First-principles data

gallium zinc oxide (amorphous, 1 Ga per 5 Zn), O atom (bonded to 4 Zn; 3.25 Å from the defect) at an O vacancy holding one H (charge -1; as H on metal; the missing O was bonded to 4 Zn; nearest metals Zn at 1.6 Å, Zn at 1.8 Å, Zn at 2.1 Å, Zn at 2.3 Å and Zn at 3.1 Å) by r2SCAN (remark: such values missed their lab check; a learned potential made the glass; it may ionize in a larger cell; metals trap two of the electrons, and in HSE06 such forms are almost never as stable as charge +1) => quadrupole coupling C_Q of ¹⁷O 2.32 MHz, field-gradient asymmetry η 0.50